## Ga atom occupying an Ta site in amorphous TaB$_2$, mean across local environments, one per site
PBEsol on r2SCAN geometries results
remark: not checked against measurements; a learned potential made the glass; sites were chosen for an easy hop of the host's atom
E$_m$ into a neighbouring V_Ta: 0.28 eV

## B on Ta's site in amorphous Ta50Si20N30, mean over sites
PBEsol on r2SCAN geometries results
remark: not checked against measurements; a learned potential made the glass; sites were chosen for an easy hop of the host's atom
E$_m$ into a neighbouring V_Ta: 1.51 eV

## Re on Ta's site in amorphous Ta50N32O18, mean over sites
DFT (r2SCAN) results
remark: not checked against measurements; a learned potential made the glass; sites were chosen for an easy hop of the host's atom
E$_m$ into a neighbouring V_Ta: 1.95 eV

## Pt atom occupying an Ta site in amorphous TaB$_2$, mean across local environments, one per site
PBEsol on r2SCAN geometries results
remark: not checked against measurements; a learned potential made the glass; sites were chosen for an easy hop of the host's atom
E$_m$ into a neighbouring V_Ta: 0.65 eV